{"formula": "trigonal Cs2TcF6(01-11)", "sg": "P-3m1", "case": "outermost layer 2 F, subsurface F, from the bulk band edges", "xc": "r2SCAN meta-GGA", "ionization potential [eV]": 6.33}
{"formula": "orthorhombic Ba5Fe4S11(100)", "sg": "Pmn21", "case": "outermost layer S, subsurface Ba and BaS, from the bulk band edges", "xc": "r2SCAN+rVV10", "ionization potential [eV]": 4.25}
{"formula": "MgHg2CdTe4", "sg": "I-42m", "case": "(110) surface, ending in Hg2Te2 over MgCdTe2, from the bulk band edges", "xc": "HSE06 hybrid DFT", "ionization potential [eV]": 5.74}
{"formula": "orthorhombic Sr2CdAs2(010)", "sg": "Cmc21", "case": "outermost layer Sr, subsurface As and Cd, from the bulk band edges", "xc": "r2SCAN+rVV10", "ionization potential [eV]": 3.24}
{"formula": "monoclinic Ti2VO5(132)", "sg": "C2/c", "case": "outermost layer Ti2VO5, subsurface Ti2VO5, from the bulk band edges", "xc": "HSE06 hybrid DFT", "ionization potential [eV]": 4.83}
{"formula": "cubic Ag3TaTe4(110)", "sg": "P-43m", "case": "outermost layer half a layer of Ag2Te2, subsurface AgTaTe2, from the bulk band edges", "xc": "HSE06 hybrid DFT", "ionization potential [eV]": 4.78}
{"formula": "C2H3KS3", "sg": "P21/c", "case": "(101) surface, ending in H over H (out of CH), CH (out of KCHS), S, S, KS (out of KCHS), C (out of CH) and H, from the bulk band edges", "xc": "r2SCAN+rVV10", "ionization potential [eV]": 5.25}
{"formula": "monoclinic PaCl5(010)", "sg": "C2/c", "case": "outermost layer Cl, subsurface 2 Cl, from the bulk band edges", "xc": "r2SCAN+rVV10", "ionization potential [eV]": 8.39}
{"formula": "monoclinic Li2Cu2TeO6(110)", "sg": "C2/m", "case": "outermost layer O, subsurface Cu, from the bulk band edges", "xc": "r2SCAN meta-GGA", "ionization potential [eV]": 6.08}
{"formula": "α-TeO2(001)", "case": "outermost layer O, subsurface Te, from the bulk band edges", "xc": "HSE06 hybrid DFT", "ionization potential [eV]": 6.67}
{"formula": "trigonal MgZnMnF6(10-12)", "sg": "P-31c", "case": "outermost layer 2 F, subsurface 2 F and MgZn, from the bulk band edges", "xc": "HSE06 hybrid DFT", "ionization potential [eV]": 8.08}
{"formula": "rhombohedral CrWF6(01-12)", "sg": "R-3", "case": "outermost layer F, subsurface 2 F, from the bulk band edges", "xc": "HSE06 hybrid DFT", "ionization potential [eV]": 5.83}